| Formula | System | Functional | Remark | Result |
|---|---|---|---|---|
| aqueous cleavage of the Si-O bond of Si(OCH3)2(CH2OC(O)(C(CH3)(=CH2)))-OCH3 by acid hydrolysis with H3O⁺ | explicit solvation by 3 further H2O, 1 mol dm⁻³ etchant, by an associative mechanism | ωB97M-V/SMD//B3LYP-D4 | this method missed its lab check; the change with temperature is unreliable; probably too high, as the hydronium must stay beside the bond | ΔG‡(80 °C, largest rise from reactants or any earlier minimum) 74.4 kJ mol⁻¹; lg(k/s⁻¹) per bond from Eyring theory at 80 °C and c(etchant) = 1 mol/L 1.9; ΔG‡(160 °C, largest rise from reactants or any earlier minimum) 90.8 kJ mol⁻¹; lg(k/s⁻¹) per bond from Eyring theory at 160 °C and c(etchant) = 1 mol/L 2.0 |
| aqueous cleavage of the Si-Sb bond of SiH2(OH)-SbH2 (a cluster model of antimony-doped silicon) by water | adduct-free direct route in pure H₂O, 3 explicit waters in addition to the reactants | ωB97M-V/SMD//B3LYP-D4 | this method missed its lab check; the change with temperature is unreliable | ΔG‡(80 °C, largest rise from reactants or any earlier minimum) 70.0 kJ mol⁻¹; decadic logarithm of the Eyring–Polanyi rate per bond in s⁻¹ at 80 °C in neat water 2.5; ΔG‡(160 °C, largest rise from reactants or any earlier minimum) 81.6 kJ mol⁻¹; decadic logarithm of the Eyring–Polanyi rate per bond in s⁻¹ at 160 °C in neat water 3.1 |